Simulation summary

monoclinic ZrO2 (P2_1/c, #14), Zr(i) center, global-minimum configuration found for each charge state; HSE06 (remark: not checked against measurements); ΔEf (q = +2, EF = E_VBM) at a hydrostatic volume change ΔV/V0 = -1.5% 286 meV; ΔEf (q = +2, EF = E_VBM) at a hydrostatic volume change ΔV/V0 = +1.5% -324 meV; change in defect formation energy at -2% biaxial strain in the (001) plane for charge state +2, with the Fermi level at the VBM 243 meV; change in defect formation energy at +2% biaxial strain in the (001) plane for charge state +2, with the Fermi level at the VBM -359 meV; ΔEf (q = +2, EF = E_VBM) at -1% strain under uniaxial stress along [100] 8 meV; ΔEf (q = +2, EF = E_VBM) at +1% strain under uniaxial stress along [100] -25 meV
elementary step CHCCH* → CHC* + CH* on NiSi(111) with mixed Ni/Si termination; rev-vdW-DF2 (remark: not checked against measurements); ΔE of reaction with adsorbates at infinite separation 0.71 eV
the gas-phase dissociation HfCpH⁺ → HfCp + H⁺; ωB97M-V//ωB97X-D3(BJ) (remark: not checked against measurements); dissociation energy (T = 0 K) 10.32 eV
bilayer of MoSSe (Se-Mo-S from the bottom) on MoSSe (S-Mo-Se from the bottom) in AbA BaB stacking, stacking notation starts at the bottom, capitals mark anions; LDA (remark: not checked against measurements); distance from the top atomic plane of the lower layer to the bottom atomic plane of the upper layer 3.072 Å; ω_shear (rigid layers) 23.5 cm⁻¹; rigid-layer breathing mode frequency 34.9 cm⁻¹
SiO2(101) (α-cristobalite, 4.9 single silanols/nm²), band of the bend of OH bonded to Hf and Si (mixed with the wag of NH2 bonded to Hf and N; 2 modes per cell) at the reacting site after the step O-HfCl3* + N2H4 → O-HfCl2(NHNH2)* + HCl (earlier: HfCl4 binds at O-H and loses Cl as HCl), cell area 1.6 nm²; r²SCAN+rVV10 (remark: not checked against measurements; the product may have lower forms); infrared intensity I⊥ (per cell, field perpendicular to the surface plane) 390 km/mol
gas-phase dissociation WCp(CO)2(NO) → WCp(CO)2 + NO; B2GP-PLYP-D3(BJ)//ωB97X-D3(BJ) (remark: not checked against measurements; a ground state's spin is unsure); bond dissociation energy at 0 K 4.74 eV
[Si(OH)3(H2O)2]+ (solvent: water), trigonal-bipyramidal geometry, singlet state; ωB97M-V/SMD//B3LYP-D4 with no outer waters; lowest Si–OH Wiberg bond index 0.75; Si–OH Wiberg bond order (highest value) 0.76; smallest WBI between Si and a coordinated water molecule 0.38; highest WBI among the Si–H2O bonds 0.39
gas-phase reaction FeCl2 → FeCl + Cl; CCSD(T)//PBE0-D3(BJ) (remark: a ground state's spin is unsure; a large T1 diagnostic); bond dissociation enthalpy at 298 K 489.7 kJ/mol
C (Fd-3m), O on C's site, charge -1, 1 unpaired electron, no free-carrier scattering, 1e20 defects/cm³; PBEsol (partly with r²SCAN force constants) + T-matrix and Boltzmann transport (remark: the same calculation in r2SCAN missed its lab check on dopants that give free carriers; leaves out scattering by the defect's spin or reorientation; rough, as its spin state depends on the k-points); κph at room temperature for a 20 nm phonon-boundary scattering length 63.0 W/(m K); κph at room temperature for a 100 nm phonon-boundary scattering length 162 W/(m K); κph at room temperature for a 1000 nm phonon-boundary scattering length 311 W/(m K)
gaseous ReF2, name: rhenium difluoride; ωB97M-V//ωB97X-D3(BJ); contribution of rhenium 5d atomic orbitals to the molecular orbital that loses an electron on vertical ionization 69 %; contribution of fluorine 2p atomic orbitals to the molecular orbital that loses an electron on vertical ionization 29 %; root-mean-square radius of the orbital emptied on vertical ionisation 1.4 Å
HI* → H* + I* on Mo(111); optB88-vdW//rev-vdW-DF2 (remark: the same calculation in rev-vdW-DF2 missed its lab check); ETS − EIS, with the adsorbed reactant as initial state 0.11 eV; TS energy vs. gas-phase reactant -0.65 eV
clean Si(100)-p(2×2) with buckled dimers, surface Si atom (bonded to 3 Si, and to Si of the adsorbate; 0.4 Å below the adsorbate-free surface's top heavy atom; one of 2 alike) beside intact adsorbed SiCl2, coverage 0.85 × 10¹⁴ cm⁻²; r²SCAN ΔSCF on r²SCAN+rVV10 geometries (remark: its lab check passed, but had no case like this; at best metastable, as a reacted form is lower); Si 2p3/2 core-level binding energy (CLBE, from the surface's pre-adsorption vacuum level, aligned to one measured peak) 104.03 eV; Si 2p3/2 relative binding energy (substrate line set to zero) -0.22 eV; Si 2p3/2 CLS in the initial-state approximation, relative to the substrate peak -0.18 eV; Si 2p3/2 XPS shift due to final-state effects, measured from the substrate's own peak -0.04 eV
Si28B24N54C8H10 model of amorphous SiBCN with 8 at.% hydrogen, reaction Si-N + H2 → Si-H + H-N of one molecule with one Si-N bond, at one 1.9 Å bond picked for a low product, with the attacked Si bonded to 3 N and 1 C, and the leaving N to 1 B and 2 Si at angles of 103° and 154° to the bond; PBE0-D3(BJ) on r²SCAN+rVV10 geometries (remark: barely checked against measurements; the glass is a bond-switching model; other bonds change too; this glass's gap and easiest reactions may be those of defects; probably about 0.2 eV too low, to judge by coupled cluster on molecules); saddle-point energy (isolated molecule + pristine glass taken as zero) 1.46 eV; energy barrier relative to the most stable pre-reaction complex at the bond 0.14 eV
the gas-phase dissociative electron attachment e⁻ + CoCl2Br → CoCl2 + Br⁻; r²SCAN-D4//ωB97X-D3(BJ) (remark: not checked against measurements); thermochemical reaction threshold ΔE(0 K) -1.30 eV
amorphous InGaZnO4, Ga atom (with a share of the trapped electrons; neighbours O at 1.94, 2.00, 2.01 and 2.25 Å; nearest metal Ga at 3.10 Å; 1.8 Å from the defect) at an O vacancy (charge 0; the missing O was bonded to 1 In, 1 Ga and 1 Zn; nearest metals Ga at 1.8 Å, In at 2.1 Å, Zn at 2.4 Å, Ga at 2.8 Å and Ga at 3.2 Å); HSE06 on r²SCAN geometries (remark: such values missed their lab check; a learned potential made the glass; it may ionize in a larger cell); ⁷¹Ga QCC (C_Q) -16.2 MHz; η (EFG) 0.28
β-Si3N4 (P63/m), P on Si's site, net spin 0 μB at charge -1 and 1 μB at charge -2; r²SCAN (remark: it has rearranged away from the named sites; one charge is never the lowest (negative U); from an extrapolated curve; such values missed their lab check); ΔE_rel at q = -2, initial geometry q = -1 1.52 eV; Huang–Rhys factor in charge state -2, starting from the geometry of charge state -1 37
H-covered 2×2 GaN(0001) with adsorbed N adatoms, reaction GeH4(g) + H* → GeH3* + H2(g) (exchange with a surface group; the molecule's H atom bonds to the surface group's H atom, and the rest of the molecule stays on the surface) at a surface N adatom, 1.05 nm² surface cell; rev-vdW-DF2//r²SCAN+rVV10 (remark: not checked against measurements); adsorption energy of the reactant before it reacts (negative values mean binding) -0.21 eV; reaction energy from separated reactants to separated products 0.04 eV; reaction energy from separated reactants to adsorbed products, before desorption -0.04 eV; ΔE_des of the gaseous product 0.07 eV
Zn and Ti co-doped wurtzite AlN (8.33% and 8.33% of cation sites, respectively), (0001) film, biaxial strain ε = -2%, one Al40Zn4Ti4N48 quasirandom cell, no domain walls; r²SCAN (remark: not checked against measurements); C11 404 GPa; C12 168 GPa; C13 119 GPa; C33 387 GPa; C44 101 GPa
neutral Si–N bond hydrolysis in Si(OH)3–NHSi(CH3)3 (SiCN cluster model) in water, in neat water with 3 additional explicit waters, associative route; LC-ωPBE-D3(BJ)/SMD//B3LYP-D4 (remark: this method missed its lab check); Gibbs free energy of the reactant complex relative to the separated reactants at 25 °C 12.7 kJ/mol; Gibbs energy change at 25 °C on going from the separated reactants to transition state 1 (Si-O formation accompanied by 2 H transfers) 81.5 kJ/mol; G_rel of the intermediate (adduct, 25 °C, separated reactants as reference) 17.0 kJ/mol; ΔG of TS2 vs. separated reactants (Si–N cleavage, 25 °C) 28.8 kJ/mol; G(product complex) − G(separated reactants) at 25 °C -18.9 kJ/mol
the reaction HCOOH* + I* → HCOO* + HI* on Cu(111); rev-vdW-DF2; dTS(O-H), breaking bond 2.55 Å; H-I bond length in the transition state (forming bond) 1.65 Å; imaginary frequency of the transition state (magnitude, rigid slab) 28 cm⁻¹; q_Bader(ads) at the TS -0.56 e; zero-point vibrational energy correction to the forward reaction barrier -0.13 eV
Co(0001) with no preadsorbed species, band of the twist of CH2 bonded to C and S (mixed with the rock of CH3 bonded to C; the higher in wavenumber of 2 such; one mode per cell) at the reacting site after the step EtSH → SEt* + H* (EtSH dissociates at a bond to H), cell area 0.8 nm²; r²SCAN+rVV10 (remark: not checked against measurements; the product may have lower forms); infrared intensity I⊥ (per cell, field perpendicular to the surface plane) 0.6 km/mol
amorphous mixed oxide of indium, gallium and zinc in the atomic proportions 10:1:1, In atom (bonded to 5 O; 2.71 Å from the defect) at interstitial H (charge +1; as a hydroxyl; nearest metals In at 2.6 Å, In at 2.7 Å, In at 2.7 Å, Ga at 2.9 Å and In at 3.0 Å); HSE06 on r²SCAN geometries (remark: such values missed their lab check, which had only other elements; a learned potential made the glass); C_Q (e²qQ/h) of ¹¹⁵In -204 MHz
atomic H adsorbed on Al/Ni-terminated NiAl(110) precovered with 8.5 O per nm², 0.94 nm² cell; rev-vdW-DF2; net Bader charge of the adsorbate -0.48 e; adsorption-induced work function change 0.03 eV; largest harmonic frequency of the adsorbed species 1289 cm⁻¹
N on O's site in amorphous In-Ga-Zn oxide (In:Ga:Zn = 1:3:2), at an O site originally bonded to Ga at 1.84 Å, Ga at 1.85 Å, Zn at 1.99 Å; r²SCAN (remark: a learned potential made the glass; not checked against measurements, and a related check on crystals missed; a single hole may be bound too weakly; one site in one model); effective U parameter (correlation energy) 0.46 eV
zinc-blende Si0.5Ge0.5 (F-43m, #216), vanadium interstitial defect, alloy with ordered site occupancy, spin-only moment 2 μ_B at charge state +1, 1 μ_B at charge state 0, higher-energy metastable configuration at charge state +1; DD-r²SCAN (remark: the spin is unsure); mass-weighted displacement ΔQ between charge states +1 and 0 1.62 amu^½ Å; maximum displacement of any atom between the q = +1 and q = 0 geometries 0.08 Å
amorphous mixed oxide of indium, gallium and zinc in the atomic proportions 1:2:1, O atom (neighbours Ga at 1.84 Å (which has 4 O), Ga at 1.93 Å (5 O), In at 2.10 Å (5 O), Zn at 2.30 Å (5 O)), no defects, quench #1, broadening = 1 eV, energy calibrated to expt. ZnO peak; LAK with a full core hole on r²SCAN geometries (remark: not checked against measurements; a learned potential made the glass); O K-edge absorption cross section at the 1st of 2 peaks 1.25 Mb; O K-edge XAS peak cross-section (peak 2 of 2) 1.07 Mb
amorphous silicon oxyfluoride (SiOF) whose F atomic fraction is 7% (represented by Si36F8O68), reaction Si-O + H2 → Si-H + H-O of one molecule with one Si-O bond, scissile bond of 1.63 Å chosen to give a low-energy product, attacked Si center 4-fold coordinated by O, departing O 2-fold by Si with a bond angle of 123°; PBE0-D3(BJ) on r²SCAN+rVV10 geometries (remark: not checked against measurements; the glass is a bond-switching model); E(pre-reaction complex) − E(empty glass) − E(free molecule) -0.04 eV
InGaZnO4 (space group R3m) with 6.25% Sn substitution on the In sublattice (7.7×10²⁰ cm⁻³), Ga and Zn ordered into separate layers, periodic impurities in the neutral charge state, lattice vectors from r2SCAN before doping, SOC off; TASK on r²SCAN geometries (remark: the same calculation in HSE06 missed its lab check); height of the Fermi level above the valence band top 3.461 eV; increase in the optical gap ΔEg,opt 0.792 eV; electron optical mass 0.409 m₀; unscreened plasma energy ħω_p 1.61 eV
SiCl4 on amorphous HfO2 with fluorine at 6.7 per nm², molecularly adsorbed at 0.84 per nm²; HSE06-D3//r²SCAN+rVV10 (remark: not checked against measurements; one small patch, and a learned potential made the glass; the surface is metastable, as it has a lower form; at best metastable, as a reacted form is lower in r2SCAN+rVV10); E_ads (negative for stable adsorption) -0.94 eV
amorphous mixed oxide of indium, gallium and zinc in the atomic proportions 3:1:1, O atom (bonded to 2 In and 1 Ga; 3.80 Å from the defect) at interstitial H (charge +1; as a hydroxyl; nearest metals In at 2.4 Å, In at 2.5 Å, In at 2.6 Å, Ga at 3.1 Å and In at 3.1 Å); r²SCAN (remark: not checked against measurements; a learned potential made the glass; without the cell's charged background, about 0.2 eV higher per unit of positive charge; with the core hole its sign may differ); O 1s binding energy shift without final-state effects, relative to the O average in the defect-free film 0.28 eV; O 1s binding energy shift in the initial-state approximation, relative to the same atom without the defect 0.23 eV
CH3CH(CH2)CH3(ads) on (Al,Sc)-terminated Al3Sc(111) with preadsorbed Al (13.8 nm⁻²), surface cell area 1.16 nm²; r²SCAN+rVV10//rev-vdW-DF2 (remark: the same calculation in rev-vdW-DF2 missed its lab check on clean surfaces); energy of formation from CH4(g) and H2(g) 2.51 eV; ΔE_ads relative to the clean surface (positive = weaker adsorption) 0.19 eV
the reaction acac* + CH3CH2OH* → Hacac* + CH3CH2O* on Ir(111), Hacac: acetylacetone (enol), acac: acetylacetonate; optB88-vdW//rev-vdW-DF2 (remark: not checked against measurements); ΔE of reaction with adsorbates at infinite separation 0.23 eV